Simulation summary

formula & symmetry & system & method & remark & lowest frequency of resonant phonon scattering, identified from phase shifts, sharp or broad [THz] \\
\hline
zinc-blende gallium arsenide & - & point defect C$_{As}$, charge -1 & HSE06 (partly with r2SCAN force constants) + T-matrix & not checked against measurements; the defect's scattering is probably a little low; a charged defect's resonance can depend on the cell's size & 3.5 \\
3C-silicon carbide & F-43m & point defect Ir$_{C}$, charge +1 & PBEsol (partly with r2SCAN force constants) + T-matrix & not checked against measurements; the defect's scattering is probably a little low; a charged defect's resonance can depend on the cell's size; from a small supercell, whose images affect the defect strongly & 2.6 \\
wurtzite beryllium oxide & - & point defect Mg$_{Be}$, neutral & PBEsol (partly with r2SCAN force constants) + T-matrix & not checked against measurements & 6.5 \\
indium gallium zinc oxide & R3m & point defect Li$_{In}$, ordered model, charge -2 & HSE06 (partly with r2SCAN force constants) + T-matrix & not checked against measurements; the defect's scattering is probably a little low; a charged defect's resonance can depend on the cell's size; the real, disordered material conducts heat much less well; rough, as an atom is too loosely held to be harmonic & 3.1 \\
zinc-blende GeSi & F-43m & Fe on Ge's site, ordered model, charge -1, 1 unpaired electron & HSE06 (partly with r2SCAN force constants) + T-matrix & not checked against measurements; leaves out scattering by the defect's spin or reorientation; rough, as its electronic state depends on the k-points; the real, disordered material conducts heat much less well & 1.4 \\
monoclinic zirconia & - & O vacancy, threefold O site, charge +2 & HSE06 (partly with r2SCAN force constants) + T-matrix & not checked against measurements; the defect's scattering is probably a little low; a charged defect's resonance can depend on the cell's size; the host's anharmonic force constants fit less well than usual; a lower structure may have been missed; this charge state may not be the stable one & 6.7 \\